- hcp Co [P63/mmc, #194], Ge on a lattice site, 1 in every 36 substituted: DFT (PBEsol) (remark: doubtful) total magnetic moment per cell 53.93 Bohr magnetons
- Pd3V [Pm-3m, #221], Cd substituting for Pd, 1 in every 24 substituted: hybrid DFT (HSE06) (remark: not the ground state; doubtful) total magnetic moment per cell 15.38 Bohr magnetons